First-principles data

Formula & Space group & Theory & Remark & Result \\
\hline
Li$_5$V$_2$Mo$_3$O$_{10}$ & P$\bar{1}$, #2 & r²SCAN+U+rVV10 & - & mass per unit volume 5.08 g/cc; energy relative to competing phases 7 meV per atom \\
Ti$_3$B$_4$N & R$\bar{3}$m, #166 & DFT-PBE & - & volume per atom 9 Å^3/atom \\
VCr2Ge2 & Pbcm & DFT-r2SCAN & - & magnetic moment per atom 0.0 μ_B/atom \\
KMo$_2$S$_4$ & P$\bar{1}$, #2 & r²SCAN+rVV10 & - & magnetic moment per atom 0.0 μ_B/atom \\
LuPdIn & P$\bar{6}$2m, #189 & DFT-r2SCAN & - & magnetic moment per atom 0.0 μ_B/atom \\
AcMn$_7$O$_{12}$ & Im$\bar{3}$, #204 & DFT-r2SCAN & - & largest atom-resolved magnetic moment 3.42 μB; J$_s$ 1.55 T; magnitude of the spin polarization at the Fermi level 100 %; energy by which FM order is favored over the best competing order 52 meV per magnetic atom \\
BrCl$_3$ (bromine trichloride) & C2/m, #12 & r²SCAN+rVV10 & - & magnetic moment per atom 0.0 μ_B/atom \\
CsRhTiO$_4$ & Pmmn, #59 & r²SCAN+rVV10 & - & volume per atom 15 Å^3/atom \\
Cs$_2$VBr$_6$ & I4/mmm, #139 & r²SCAN+U & the magnetic order is undecided & magnetic moment per atom 0.1 μ_B/atom \\
Sr$_4$Co$_2$Fe$_2$O$_{11}$ & Pmm2, #25 & DFT-r2SCAN & - & mass per unit volume 5.51 g/cc; energy relative to competing phases 68 meV per atom; cohesive energy 5.17 eV atom⁻¹ \\
CoWCl$_5$ & R3m, #160 & r²SCAN+U+rVV10 & - & largest atom-resolved magnetic moment 2.55 μB; J$_s$ 0.00 T; energy by which FM order is favored over the best competing order -98.7 meV per magnetic atom \\
TeBr & C2/m, #12 & DFT-HSE06 & - & calculated VBM–CBM gap 1.4 eV \\